Simulation summary

Formula; Symmetry; System; Method; Remark; Result
initially bare 4H-SiC(11-20), after adsorbing 0.9 HCl per nm²; -; reaction HCl(g) → HCl(surface, split or whole), 1.07 nm² cell; RPBE//r²SCAN+rVV10; r2SCAN+rVV10 missed its lab check on metals; coverage-averaged reaction energy, 0 → this coverage -2.76 eV
one Ne atom on free-standing monolayer 1H-WS2 with a vacancy of one W and three of its S neighbours (cut from the upper face); -; -; HSE06-D3(BJ) on r²SCAN+rVV10 geometries; "r2SCAN+rVV10 missed its lab check on the few such cases measured; the defect has reconstructed, with an atom moved to another site; partly strain, at r2SCAN+rVV10's lattice constant"; "potential energy at the permeation saddle point relative to infinite gas–sheet separation 2.74 eV; barrier to pass through the sheet from the upper-side physisorption well 2.80 eV"
O interstitial in amorphous InGaZnO₄; -; at a site where it rests at charge 0 as a peroxide ion, with O bonded to Ga at 1.86 Å, Ga at 2.25 Å, and O bonded to Zn at 1.92 Å, Fermi level at the conduction band minimum, against ½O2; HISS; "a learned potential made the glass; not checked against measurements, and a related check on crystals missed; one site in one model"; E_f (q = -2) -2.53 eV
zinc-blende ZnS; F-43m; vacancy of S, net spin 1 μB at charge +1 and 0 μB at charge 0; HSE; "one charge is never the lowest (negative U); one vibration describes it poorly; such barriers missed their lab check, and real ones can be far lower"; "classical electron capture barrier at charge +1 from the configuration coordinate diagram 0.27 eV; Marcus activation energy for electron capture by the defect in charge state +1 0.16 eV; height of the crossing point above the initial-state minimum in the configuration coordinate diagram, hole capture at q = 0 0.00 eV; Eb (Marcus), hole capture, q = 0 0.00 eV"
a shorted capacitor of polar (Pca21) Hf0.5Zr0.5O2 (001) between O-ended RuO2(100) electrodes; -; 8 cation planes thick, ordered alloy, rutile RuO2 strained to fit the film, abrupt single-domain model, polarization counted from cubic fluorite, with 1 O removed for each outermost cation at its top interface, polarized away from the top interface, at the interface that the polarization points away from; r²SCAN+rVV10; "not checked against measurements; an electrode reconstructed; the film reconstructed here"; "Zr(film)–O(electrode) contacts per unit interface area 8.8 per nm²; closest Zr(film)···O(electrode) contact 2.01 Å; mean contact distance d(Zr_film–O_electrode) 2.17 Å; Hf(film)–O(electrode) contacts per unit interface area 7.6 per nm²; closest Hf(film)···O(electrode) contact 2.04 Å; mean contact distance d(Hf_film–O_electrode) 2.06 Å"
gas-phase reaction AlH(CH₃)₂ + H₂ → AlH₂(CH₃) + CH₄; -; -; CCSD(T)//ωB97X-D3(BJ); the same calculation in ωB97M-V missed its lab check on activation energies; activation enthalpy ΔH‡ at 298 K for the singlet pathway from isolated reactants 115.6 kJ/mol
Ti₃SiC₂; P6₃/mmc, no. 194; Sn diffusing by the vacancy mechanism, on the Si sublattice, in a pair with one Si vacancy; RPBE on r²SCAN geometries; "the same calculation in r2SCAN missed its lab check; diffusion in real samples may be far faster"; Q with thermal equilibrium vacancies (relative to bulk Si) 2.76 eV
2H-MoS2 (P63/mmc) with Ta on 12.5% of the Mo sites (2.3×10²¹ cm⁻³); -; bulk layered crystal, periodic array of neutral dopants, at the undoped r2SCAN+rVV10 lattice, no spin-orbit coupling; TASK on r²SCAN+rVV10 geometries; not checked against measurements; energy of the conduction valley at K relative to the valley between Γ and K (undoped host) -0.072 eV
gas-phase reaction BCl₂CH₃ + HCl → BCl₃ + CH₄; -; -; transition-state theory with Eckart tunneling on PBE0-D3(BJ)//ωB97X-D3(BJ); the same calculation in ωB97M-V missed its lab check on rates; "log10(k∞/cm³ molecule⁻¹ s⁻¹) at 100 °C -29.2; log10(k∞/cm³ molecule⁻¹ s⁻¹) at 200 °C -25.9; log10(k∞/cm³ molecule⁻¹ s⁻¹) at 300 °C -23.6; log10(k∞/cm³ molecule⁻¹ s⁻¹) at 400 °C -22.0"
BiSbTe₃; P2/m, no. 10; point defect Mg_Bi, ordered phase of the alloy; r²SCAN+rVV10 with HSE06 band edges + a hydrogenic model with r²SCAN's band mass; "an unsure finite-size correction; spin-orbit coupling matters here, and is left out; this method missed its lab check"; "acceptor level (0/1-) above Ev 0.00 eV; acceptor level (0/1-) below Ec 0.60 eV"
amorphous indium gallium zinc oxide with an atomic ratio of In:Ga:Zn = 1:3:6; -; "Zn atom (with a share of the trapped electrons; neighbours O at 2.01, 2.16 and 2.20 Å; nearest metal Zn at 2.39 Å; 2.74 Å from the defect) at interstitial H (charge -1; as a hydroxyl; nearest metals Zn at 2.3 Å, Zn at 2.5 Å, Ga at 2.6 Å, Ga at 2.6 Å and Zn at 2.7 Å)"; r²SCAN; "not checked against measurements; a learned potential made the glass; it may ionize in a larger cell; metals trap two of the electrons, and in HSE06 such forms are almost never as stable as charge +1; without the cell's charged background, about 0.2 eV higher per unit of positive charge; with the core hole its sign may differ"; "initial-state ΔBE(Zn 1s) vs. the Zn mean in the defect-free film 0.56 eV; initial-state Zn 1s core-level binding energy shift relative to the same atom in the defect-free structure 0.27 eV"
reaction Ru(CH2CHCHCH2)(PhEt)* → Ru(PhEt)* + CH2CHCHCH2* on Ru(0001) precovered with 10.1 H per nm²; -; 1.59 nm² cell, PhEt: ethylbenzene; harmonic transition-state theory on r²SCAN+rVV10//rev-vdW-DF2; "the same calculation in rev-vdW-DF2 missed its lab check on clean surfaces' barriers; an adsorbate's ring lies on the surface, and has nearly left its metal; the barrier may be far too high, as the path may not begin at the reactant's lowest pose; the search may have missed a lower arrangement of the layer; the saddle is mainly another motion than the bond's breaking; may be too fast, as any rise to the separated fragments isn't counted"; "lg(k_fwd/s⁻¹) at 200 °C -5.5; lg(k_fwd/s⁻¹) at 300 °C -2.0; lg(k_fwd/s⁻¹) at 400 °C 0.4"
amorphous gallium zinc oxide with an atomic Ga:Zn ratio of 1:1; -; "O atom (bonded to 2 Ga and 1 Zn; 2.84 Å from the defect) at an O vacancy (charge 0; the missing O was bonded to 2 Ga and 1 Zn; nearest metals Ga at 1.5 Å, Ga at 1.7 Å, Zn at 2.5 Å, Ga at 3.5 Å and Ga at 3.8 Å)"; r²SCAN; "such values missed their lab check; a learned potential made the glass"; "oxygen-17 quadrupolar coupling C_Q 5.11 MHz; asymmetry parameter η of the electric field gradient tensor 0.75"
CH₃CH₂O on Rh(111) at an initial Cp coverage of 1.9 nm⁻²; -; supercell area of 1.57 nm²; rev-vdW-DF2; -; "shortest O–Rh bond length between adsorbate and surface 2.15 Å; largest C-H bond length inside the adsorbate 1.11 Å; d(C–C) in the adsorbate 1.52 Å; intra-adsorbate C–O bond length 1.43 Å"
the reaction Si3H8* → SiH3SiH2* + SiH3* on Si-terminated tetragonal WSi2(112) precovered with 9.6 CO per nm²; -; 1.24 nm² cell; RPBE//rev-vdW-DF2; "the surface itself rearranges; the layer rearranges into a lower form than its reference; an adsorbed state may be short-lived; the layer has a lower arrangement that the search missed; counts from the reactant's rearranged layer; the search may have missed a lower arrangement of the layer; may include a further rebuilding of the surface; the layer is metastable; a lower path may have been missed; no saddle, and the path may rise further"; ΔE from the separately adsorbed products to the top of the proposed path 2.75 eV
In–N bond cleavage in InCl₂(H₂O)-NHIn(OH)₂(H₂O) (a cluster model of InN) by F⁻ in aqueous solution; -; 3 additional explicit waters, etchant concentration 1 mol/L, via initial coordination of the entering group to the metal; ωB97M-V/C-PCM//B3LYP-D4; "this method missed its lab check; the change with temperature is unreliable; the metal has fewer neighbors than in many solids, so may react far more easily than its film; the metal may hold too few waters; ωB97M-V's barriers on metals are below measured ones; forms with a further bridge, which can be much lower, were left out"; base-10 logarithm of the per-bond Eyring rate in s⁻¹ at 80 °C and an etchant concentration of 1 mol L⁻¹ 2.0
Ir; Fm3̄m, no. 225; randomly distributed substitutional Ti on Ir sites, c = 5.8/100 per lattice site; GGA-PBEsol; -; "typical spacing from one titanium atom to the closest other titanium atom 3.47 Å; typical shortest Ti–Ir distance for each Ti atom 2.65 Å; typical spacing from one iridium atom to the closest other iridium atom 2.69 Å"
bare α-SiO₂ (quartz) (0001), siloxane-closed; -; one impact of a neutral 25 eV Ne atom, incident along the normal, aimed at a point 0.1 Å from the highest Si atom, on a line that passes 1.57 Å from O at the top and 1.51 Å from O 0.1 Å below the top, slab at 0 K; r²SCAN molecular dynamics; "not checked against measurements; one trajectory, not a mean"; number of substrate bonds left broken 0.00
reaction ZrCp2Cl2* + SiCl3* → ZrCp2Cl* + SiCl4* on Si-terminated ZrSi2(021) (axes c < a < b); -; -; r²SCAN+rVV10//rev-vdW-DF2; this method puts whole depositions too far uphill; energy change of the surface reaction, each species adsorbed on its own 1.34 eV
amorphous Si₃N₄ surface carrying 4.3 × 10¹⁴ NH₂/cm² and 4.3 × 10¹⁴ NH/cm²; -; loss peak (mostly the antisymmetric N-H stretch of NH2 bonded to Si) in the infrared difference spectrum (after less before, reacting groups only, field normal to the surface, 20 cm-1 line width) of the step N-H* + HfCl4 → N-HfCl3* + HCl, 1.2 nm² surface cell; r²SCAN+rVV10; "such values missed their lab check in r2SCAN+rVV10; one small patch, and a learned potential made the glass; the product may have lower forms"; harmonic vibrational frequency 3600 1/cm
Bi monomer at an A step (square microfacet) on Os(0001); -; -; r²SCAN+rVV10; -; total-energy difference, adatom at the base of the step minus adatom on the terrace -1.209 eV
hydroxylated monoclinic HfO2(-111), with 2.3 terminal OH and 2.3 bridging OH per nm²; -; those unreacted O-H bonds that were held in place (3 per cell) around the step O-H* + SiCl4 → O-SiCl3* + HCl, 1.3 nm² cell; finite-field PBEsol; "not checked against measurements; the product may have lower forms; each bond is taken as a local mode"; ΣI_IR of their stretches (after the step, E ∥ surface normal) 55 km/mol
amorphous TiSi2O6; -; one NH3 molecule; r²SCAN on r²SCAN+rVV10 geometries; "not checked against measurements; a learned potential made the glass; in some cells counted from a lower form of the glass"; solution energy at the most stable site (relative to the free gas, negative if bound, median of 5 cells) -1.01 eV
Si; Fd3̄m, no. 227; tantalum replacing silicon at the Shockley partial of 30° character, Burgers vector 1/6⟨112⟩, line along ⟨110⟩, glide plane (111), core structure: glide set, with its core atoms paired along the line, one defect per 15.4 Å of line; r²SCAN; -; "dNN(Ta), bulk, q = 0 2.50 Å; Löwdin charge of Ta in the bulk, charge state 0 0.65 e; Hirshfeld moment on the Ta atom in the bulk crystal (q = 0) 0.65 μB; relaxation volume in the bulk, charge state 0 9.9 Å³"
gas-phase oxidative addition TaHCp2 + Si2H6 → TaH(SiH3)2Cp2; -; -; r²SCAN-D4 on a saddle from the learned potential OrbMol-v2; "not checked against measurements; DFT didn't confirm this saddle; strong spin-orbit coupling is left out"; triplet-path TS energy relative to the isolated reactants (electronic, no ZPE) 91.7 kJ/mol
adsorbed niobium cluster of 4 atoms on clean RuAl(110); -; unreacted adsorbed state; GGA-PBEsol; the same calculation in r2SCAN+rVV10 missed its lab check; energy of the heaped or upright form relative to the flat-lying form 2.14 eV
bare p(2x2) Ge(100) slab with buckled Ge–Ge dimers; -; band of the Ge-O stretch of O bonded to Ge and Mo (one mode per cell) at the reacting site after the step MoO2Cl* → MoO2* + Cl* (earlier: MoO2Cl2 dissociates at its bond to Cl), 1.3 nm² surface cell; GGA-PBEsol; "not checked against measurements; the product may have lower forms; rough, from few k-points"; infrared intensity per cell, sum of the two in-plane polarizations 500 km/mol
single-atom Pt on monolayer h-BN; -; -; transition-state theory on HSE06//r²SCAN+rVV10 with r²SCAN+rVV10's prefactor; the same calculation in r2SCAN+rVV10 missed its lab check on barriers; "per-path rate constant for hopping in the lowest-barrier direction at 25 °C 3.3 s⁻¹; per-path rate constant for hopping in the lowest-barrier direction at 100 °C 740 s⁻¹; per-path rate constant for hopping in the lowest-barrier direction at 250 °C 350000 s⁻¹; per-path rate constant for hopping in the lowest-barrier direction at 400 °C 1.1e+07 s⁻¹"
amorphous indium gallium zinc oxide with an atomic ratio of In:Ga:Zn = 1:3:2; -; "O atom (bonded to 1 In, 2 Ga and 1 Zn; 3.58 Å from the defect) at interstitial H (charge +1; as a hydroxyl; nearest metals Zn at 2.3 Å, Ga at 2.3 Å, Zn at 2.8 Å, Ga at 2.9 Å and Ga at 3.0 Å)"; r²SCAN; "not checked against measurements; a learned potential made the glass; includes a lasting rearrangement of the glass; without the cell's charged background, about 0.2 eV higher per unit of positive charge; with the core hole its sign may differ"; "initial-state ΔBE(O 1s) vs. the O mean in the defect-free film 0.09 eV; initial-state O 1s core-level binding energy shift relative to the same atom in the defect-free structure -0.06 eV"
Hf₀.₅Zr₀.₅O₂:Sc (Pca2₁, 12.5% cation-site substitution, 3.12% of O sites vacant for charge balance); -; (001) epitaxial film, biaxial strain of +2%, alloy modelled by one Hf₁₄Zr₁₄Sc₄O₆₂ SQS, spatially uniform switching by oxygen transit through the metal planes, via Pbcm; r²SCAN+rVV10; "this method missed its lab check; real films switch at far lower fields"; "theoretical intrinsic coercivity from the steepest slope of the polarization-reversal path, forward 18.5 MV/cm; intrinsic coercive field from the maximum slope of the switching path, backward 17.8 MV/cm"
gas-phase ligand-exchange reaction SiBr₄ + TiCl₄ → SiBr₃Cl + TiBrCl₃; -; -; ωB97X-D3(BJ); -; "ΔS of reaction at 1 bar and 298 K 23.0 J/(mol K); change in zero-point energy on reaction 0.3 kJ/mol"
pristine (001) facet of C54-type TiSi₂; -; "C atom (in C2H6ClSi; bonded to 3 H and Si; one of 2 alike) of reacted SiMe2Cl2 (split into C2H6ClSi (on Si and Ti) and Cl (on Ti)), adsorbed at a surface density of 0.64 × 10¹⁴ per cm²"; r²SCAN ΔSCF on r²SCAN+rVV10 geometries; "not checked against measurements; the thin slab distorts; the surface is metastable, as it has a lower form; other products may be lower"; "core-level C 1s binding-energy shift (relative to C bonded to 3 H and Si in gaseous SiMe2Cl2, after adding the adsorbate-free surface's work function) -2.11 eV; initial-state part of the C 1s shift (relative to C bonded to 3 H and Si in gaseous SiMe2Cl2, after adding the adsorbate-free surface's work function) -0.09 eV; final-state (screening) part of the C 1s shift (relative to C bonded to 3 H and Si in gaseous SiMe2Cl2, after adding the adsorbate-free surface's work function) -2.02 eV"